Crystal  Space group  System  Functional  Result
4H-CSi  P63mc, #186  molybdenum interstitial, 4H polytype, charge +1, spin 1/2, about C3v symmetry, nucleus: C with 4 Si at 1.88 to 1.99 Å and 1 Mo at 2.31 Å, 2.31 Å from the atom with the most spin, mean of 3 alike  PBEsol on HSE06 geometries  A_iso(¹³C) -3.45 MHz; dipolar part of the ¹³C hyperfine interaction, (A∥ − A_iso)/2 0.41 MHz; net spin within the atom's Voronoi cell 0.008 electrons
C  Fd-3m  Si on C's site next to interstitial C, charge +1, spin 1/2, about Cs symmetry, nucleus: C with 4 C at 1.36 to 1.54 Å, 2.31 Å from the atom with the most spin  HSE06  A_iso(¹³C) 34.8 MHz; dipolar part of the ¹³C hyperfine interaction, (A∥ − A_iso)/2 3.35 MHz; net spin within the atom's Voronoi cell 0.021 electrons; l = 0 projected spin population in the atom's PAW sphere 0.005 electrons; local p-channel spin population (PAW-sphere projection) 0.014 electrons